Computed values

[r2SCAN on r2SCAN+rVV10 geometries] hydroxylated α-Al2O3(0001) surface with 15.3 bridging OH groups per nm², surface O atom (bonded to H and 2 Al, and to Al of the adsorbate; donating an H bond to O; 0.2 Å above the adsorbate-free surface's top heavy atom) beside the adsorbed product of the step O-H* + AlMe3 → O-AlMe2* + CH4, adsorption density 0.73 nm⁻² (remark: the product may have lower forms): Bader charge of O (ground state) = -1.54 e, Bader charge of O (with the core hole, counting its charge) = -0.94 e
[LAK on r2SCAN geometries] Mo-substituted ZnO (P63mc, Zn-site dopant fraction 6.25%, dopant concentration 2.6×10²¹ cm⁻³), periodic array of neutral dopants, undoped r2SCAN lattice, site symmetry m, no SOC (remark: the same calculation in HSE06 missed its lab check; another form is close in energy, and other methods may prefer it): calculated change in the band gap (undoped host with as many electrons in jellium) = -0.026 eV, rise of the absorption edge (undoped host with as many electrons in jellium) = 1.948 eV, optical effective mass (undoped host with as many electrons in jellium) = 0.579 m_e, unscreened plasma energy (undoped host with as many electrons in jellium) = 2.51 eV
[RPBE//rev-vdW-DF2] loss of one H atom from adsorbed CH3OH to the Ir(211) surface, leaving CH3O* and H*, at a CO precoverage of 9.1 per nm², supercell area of 1.09 nm² (remark: any barrier to entering the layer is left out): energy of the transition state relative to the gas-phase reactant = 1.45 eV
[r2SCAN+rVV10] hydroxylated m-ZrO2(-111) with 4.5 bridging OH per nm², reaction O-H* + Si2Cl6 → O-Si(SiCl3)Cl2* + HCl (first ligand exchange; SiCl3 = trichlorosilyl), cell area 1.33 nm² (remark: includes a rearrangement of the surface): zero-point correction to the adsorption energy before reaction = 0.02 eV
[DFT-r2SCAN] amorphous mixed oxide of indium, gallium and zinc in the atomic proportions 2:1:3, O atom (bonded to 1 Ga and 2 Zn; 2.97 Å from the defect) at an O vacancy holding one H (charge -1; as H on metal; the missing O was bonded to 2 In and 2 Zn; nearest metals Zn at 1.8 Å, Zn at 1.9 Å, In at 2.4 Å, In at 3.1 Å and Zn at 3.5 Å) (remark: such values missed their lab check; a learned potential made the glass; the structure isn't a minimum in HSE06; it may ionize in a larger cell; metals trap two of the electrons, and in HSE06 such forms are almost never as stable as charge +1): quadrupole coupling C_Q of ¹⁷O = 4.83 MHz, field-gradient asymmetry η = 0.20
[HSE06 on r2SCAN geometries] amorphous In-Zn oxide (In:Zn = 1:1), O atom (bonded to 3 In and 1 Zn at 2.11 to 2.26 Å), defect-free, quenched sample 7 (remark: such values missed their lab check; a learned potential made the glass): quadrupole coupling C_Q of ¹⁷O = 2.94 MHz
[DFT-r2SCAN] amorphous oxide of Ga and Zn in the atomic ratio 1:5, interstitial H (charge -1) (remark: not checked against measurements; a learned potential made the glass; without the cell's charged background, about 0.2 eV higher per unit of positive charge; with the core hole its sign may differ; some sites include a lasting rearrangement of the glass; most sites probably have a lower form): initial-state O 1s binding-energy shift (averaged over the O within 4 Å of the defect, relative to the same atoms without it, mean over 27 sites) = -0.12 eV, initial-state O 1s binding-energy shift (averaged over the O within 4 Å of the defect, relative to the same atoms without it, lowest of 27 sites) = -0.30 eV, initial-state O 1s binding-energy shift (averaged over the O within 4 Å of the defect, relative to the same atoms without it, highest of 27 sites) = 0.09 eV
[transition-state theory on RPBE with r2SCAN+rVV10's prefactor] a single Cr adatom on W(100) (remark: the same calculation in r2SCAN+rVV10 missed its lab check on barriers; functionals disagree on its spin): rate per path of hopping in the second easiest direction (25 °C) = 8.6e-06 s⁻¹, rate per path of hopping in the second easiest direction (100 °C) = 0.033 s⁻¹, rate per path of hopping in the second easiest direction (250 °C) = 410 s⁻¹, rate per path of hopping in the second easiest direction (400 °C) = 77000 s⁻¹
[DFT-HSE06] monoclinic HfO2 (P21/c), N on O's site next to Y on Hf's site, charge +3, spin 1/2, on the O site with 3 Hf at a mean 2.08 Å, about C1 symmetry, nucleus: O with 4 Hf at 2.12 to 2.26 Å, 2.53 Å from the atom with the most spin: net p spin on the atom (in its PAW sphere) = 0.014 electrons
[ωB97X-D3(BJ)] gaseous Co(C2Me2)(CO)2(NO)⁻, doublet, anion of: (2-butyne)dicarbonyl(nitrosyl)cobalt: shortest Co-C distance (center to ligand) = 1.782 Å, longest Co-C distance (center to ligand) = 1.922 Å, Co-N distance = 2.069 Å, C-Co-C angle = 110 degrees, C-Co-C2Me2 angle = 121 degrees, C-Co-N angle = 94 degrees
[HSE06 ΔSCF on r2SCAN+rVV10 geometries] hydroxylated (111) surface of bixbyite-type Y2O3 with a bridging OH coverage of 3.1 nm⁻², O atom (in C5H7O2; bonded to C, and to Y of the surface; accepting an H bond from O) of reacted acetylacetone (enol) (split into C5H7O2 (on Y) and H (on O)), adsorption density 0.52 nm⁻² (remark: not checked against measurements; other products may be lower): core-level O 1s binding-energy shift (relative to O bonded to C in gaseous Hacac) = -1.51 eV
[r2SCAN on r2SCAN+rVV10 geometries] amorphous SiOₓ with x = 1.75 (modelled as Si40O70), reaction Si-O + HBr → Si-Br + H-O of one molecule with one Si-O bond, at one 1.63 Å bond picked as typical, with the attacked Si bonded to 3 O and 1 Si, and the leaving O to 2 Si at an angle of 147° to the bond (remark: the same calculation in r2SCAN+rVV10 missed its lab check on reaction energies; the glass is a bond-switching model; the attacked bond doesn't fully break): reaction energy (from the free gas and the empty glass, negative if favourable) = 1.53 eV
[r2SCAN+rVV10 on rev-vdW-DF2 geometries] bare ZrN(100), ordered monolayer of the amine C4H11N (R-NH2 → RNH2*, R = butyl), 3.18 molecules per nm², 1 per cell (remark: not checked against measurements): reaction energy per molecule (from the uncoated surface and the gas, negative if favourable) = -1.41 eV, work function of the uncoated surface = 2.28 eV
[DFT-r2SCAN] surface obtained by adding 10.2 Cl atoms per nm² to pristine Si(100) with tilted dimers in p(2×2) order, one impact of a neutral 50 eV Ar atom, 0° incidence, aimed 0.1 Å from the midpoint of the widest opening between the uppermost atoms, line of flight 0.29 Å from a Cl atom lying 1.1 Å beneath the top and 0.60 Å from a Si atom lying 3.0 Å beneath the top, T_slab = 0 K (remark: not checked against measurements; the slab is thin for this impact; not converged with the k-mesh; one trajectory, not a mean): lasting energy change (of the relaxed slab and whatever left it, at rest, over the untouched slab and the free projectile) = 11.27 eV
[DFT-r2SCAN] diffusion of iron along a Σ7 (321)[-111] symmetrical tilt grain boundary in face-centered cubic aluminum (remark: this method missed its lab check; metastable, as the host can rebuild around the defect): energy of the pair of substitutional Fe and a vacancy on Al sites above the most stable state of Fe there = 0.62 eV
[rev-vdW-DF2] α-cristobalite SiO2(101) slab bearing 4.9 single silanols (≡Si-OH) per square nanometer of surface, band of the bend of OH bonded to Si (mixed with the Si-O stretch of OH bonded to Si; motion of the slab's own bonds; the lower in wavenumber of 2 such; one mode per cell) at the reacting site after the step O-H* + Hf(MeCp)2Me(OMe) → O-Hf(MeCp)Me(OMe)* + MeCpH, 1.6 nm² surface cell (remark: not checked against measurements; the product may have lower forms): infrared intensity (per cell, field normal to the surface) = 5.6 km/mol
[r2SCAN ΔSCF on r2SCAN+rVV10 geometries] clean Pd(111) surface, surface Pd atom (bonded to 9 Pd, and to N of the adsorbate; 0.2 Å above the adsorbate-free surface's top heavy atom; one of 2 alike) beside intact adsorbed Hf(NMe2)4, adsorption density 0.95 nm⁻² (remark: its lab check passed, but had no case like this): core-level Pd 3d5/2 binding energy (from the Fermi level, calibrated to one measured line) = 335.75 eV, core-level Pd 3d5/2 binding-energy shift (relative to the substrate's own line) = 0.67 eV, initial-state part of the Pd 3d5/2 shift (relative to the substrate's own line) = 0.51 eV, final-state (screening) part of the Pd 3d5/2 shift (relative to the substrate's own line) = 0.16 eV
[RPBE//rev-vdW-DF2] iodine loss from adsorbed SiI2CH3 (SiI2CH3* → SiICH3* + I*) on the Si/Ti-terminated C54-TiSi2(131) slab with bulk axes a < b < c: activation barrier from the adsorbed reactant = 0.03 eV
[HSE06-D3(BJ)] AlN(10-10), with one NH2 on each top Al and one H on each top N, band of the torsion of NH2 bonded to Al (mixed with the wag of NH2 bonded to Al; rock of NH2 bonded to Al; one mode per cell) at the reacting site before the step N-H* + HfCl4 → N-HfCl3* + HCl, 0.9 nm² cell (remark: less sure, as it couples to atoms that were held): harmonic wavenumber = 628 cm-1
[PBEsol on HSE06 geometries] 3C-SiC (F-43m), Mg_Si, 3C polytype, charge +1, spin 3/2, about Td symmetry, nucleus: Si with 4 C at 1.86 to 1.89 Å, 1.86 Å from the atom with the most spin, mean of 12 alike (remark: the isotropic part lacks core polarization): isotropic ²⁹Si hyperfine coupling a = 5.43 MHz, axial ²⁹Si hyperfine coupling b (A∥ = a + 2b) = -0.41 MHz
[r2SCAN+rVV10//rev-vdW-DF2] reaction Si2H6* → 2 SiH3* on Si-terminated tetragonal MoSi2(112) precovered with 4.8 Cl per nm², supercell area of 1.24 nm² (remark: the same calculation in rev-vdW-DF2 missed its lab check on clean surfaces' barriers; the surface itself rearranges; the layer rearranges into a higher form than its reference, and a lower one may exist; DFT didn't follow the whole path; further bonds break past the saddle): activation barrier from the adsorbed reactant = 0.82 eV, reverse activation barrier from the separately adsorbed products = 1.32 eV, energy of the transition state relative to the gas-phase reactant = 0.49 eV, energy of the transition state less that on the clean surface, both relative to the gas = 0.34 eV
[ωB97X-D3(BJ)] gas-phase acac-for-silyl exchange Co(acac)2 + SiH2Cl2 → Co(SiHCl2)(acac) + Hacac, Hacac: acetylacetone (enol), acac: acetylacetonate: activation entropy at 298 K and 1 bar (from separated reactants, quartet path) = -158.8 J/(mol K), zero-point contribution to the activation enthalpy (from separated reactants, quartet path) = -5.9 kJ/mol
[r2SCAN ΔSCF] monoclinic HfO2(001) sandwiched between Ti3AlC(001) electrodes, added B atom (bonded to 2 Al at 2.12 Å, 3 Ti at 2.23 to 2.41 Å and 1 Hf at 2.58 Å; 0.6 Å outside the electrode's outer plane) at interstitial B (0.6 Å outside the electrode's outer plane) in a stack (remark: atoms' shifts narrowly missed their lab check; one small model of the interface; the stack's own moments are left out; the oxide's binding energies are probably too high): core-level B 1s binding energy (from the Fermi level, calibrated to one measured line) = 186.70 eV
[RPBE on rescaled PBEsol geometries] Cu (Fm-3m), A-step kink (close-packed edge, square microfacet) on (111) terraces, using the kinked (659) surface without reconstruction, kink separation 8.8 Å, terraces of width 8.3 Å (remark: the same calculation in r2SCAN+rVV10 missed its lab check): mean distance between thermal kinks (estimated at 25 °C for independent kinks) = 14 nm